DFT results

Sb3TeS (space group P2/c), 2 + 2 superlattice by r2SCAN meta-GGA → average distance from Te to its 6 nearest neighbors 3.251 angstrom, average distance from S to its 6 nearest neighbors 3.166 angstrom
SnBiTe₃ (space group P2₁/m) by r2SCAN+rVV10 → average distance from Te to its 6 nearest neighbors 3.343 angstrom